Computed values

GGA-PBEsol run on TaMoGa (#107) finished: directionally averaged resistivity–mean free path product = 22.26 10⁻¹⁶ Ω m², bulk resistivity × MFP, basal plane = 26.44 10⁻¹⁶ Ω m², product of resistivity and electron mean free path along the c direction = 16.91 10⁻¹⁶ Ω m², isotropic Poisson ratio (VRH) = 0.285, polycrystalline longitudinal elastic wave velocity v_l = 5.315 km/s, transverse sound velocity v_t of the polycrystalline aggregate = 2.914 km/s
r²SCAN run on NaB2NbO6 (R-3) (remark: doubtful) finished: CBM effective mass = 1.46 m_e
DFT-LDA run on CsRbLa2O4 (P-6m2) (remark: doubtful: it includes the strain energy of another functional's geometry) finished: E_f = -2.9 eV/atom
r²SCAN+rVV10 run on InGa5P3Sb3 (#156) finished: theoretical E_gap = 0.0 eV